Simulation summary

formula & space group & system & functional & remark & result \\
\hline
(010) BaGaSnSb₃ surface & P2₁/m, No. 11 & 9.0 Å film & DFT-r2SCAN & doubtful: the gap is so narrow that the bands may be crossed or inverted & calculated min. direct gap 0.055 eV \\
BaLaNO & Pca21 & (100) surface, 11.1 Å film & vdW-DF-cx & - & calculated min. direct gap 1.051 eV \\
BaAgBiSe₃ & P2₁/m, No. 11 & - & HISS & - & calculated min. direct gap 1.838 eV \\
Ge₃AsP₂ & C2/m, No. 12 & two-dimensional structure, 1 layer & rVV10 & - & calculated min. direct gap 1.619 eV \\
(100) KTlSe₂ surface & I4/mcm, No. 140 & 12.0 Å film & DFT-r2SCAN & - & calculated min. direct gap 1.583 eV \\
(10-10) BaPdO₃ surface & P6₃mc, No. 186 & 9.8 Å film & HISS & - & calculated min. direct gap 4.441 eV \\
Ba₂AuN & R-3m, No. 166 & - & DFT-HSE06 & - & calculated min. direct gap 1.264 eV; directional harmonic mean hole mass ⟨1/mh*⟩⁻¹ 0.488 mₑ \\
Zr₃TiO₈ & Cmmm, No. 65 & - & SG4 & - & calculated min. direct gap 2.693 eV \\